Calculated properties

According to r²SCAN+rVV10, Cs<sub>2</sub>HgF (C2/m, No. 12) has a ρ of 5.23 g/cm3, an energy above the convex hull of competing phases of 51 meV atom⁻¹, a cohesive energy (E<sub>coh</sub>) of 2.32 eV atom⁻¹ and a DOS(E<sub>F</sub>) of 0.48 per eV per atom.